Calculated properties

We ran HSE06 hybrid DFT on the (010) surface of Hf2MoPtSi2 (Pmc21) (15.4 Å film) (remark: doubtful: it includes the strain energy of another functional's geometry) and found that its surface energy is 2.48 J/m². We ran PBEsol+D3(BJ) on an ordered Na0.5Li0.5BeP(11-20) slab (#164) (d_slab = 7.3 Å) (remark: doubtful: it includes the strain energy of another functional's geometry) and found that its surface energy is 1.21 J/m². We ran HSE06 hybrid DFT on the (110) surface of TaNb2Al (P4/mmm) (9.5 Å film) (remark: doubtful: it includes the strain energy of another functional's geometry) and found that its surface energy is 2.38 J/m². When a MgBiO3(11-20) slab (#148) (d_slab = 8.4 Å) is calculated with HISS+SOC (remark: doubtful: it includes the strain energy of another functional's geometry), the surface energy is 0.79 J/m². When the (010) surface of Pt2GeSi2 (P21/m) (5.4 Å film) is calculated with TM (remark: doubtful: it includes the strain energy of another functional's geometry), the surface energy is 1.54 J/m². When an ordered CdSe0.5Te0.5(100) slab (#129) (d_slab = 4.2 Å) is calculated with r2SCAN+D4 (remark: doubtful: it includes the strain energy of another functional's geometry), the surface energy is 0.41 J/m². We ran HSE06 hybrid DFT on an ordered BeSn0.5Ge0.5P2(100) slab (#82) (d_slab = 10.5 Å) (remark: doubtful: it includes the strain energy of another functional's geometry) and found that its surface energy is 1.07 J/m². We ran r2SCAN meta-GGA on an ordered Cd0.4Zn0.6Se(100) slab (#119) (d_slab = 4.1 Å) and found that its surface energy is 0.32 J/m².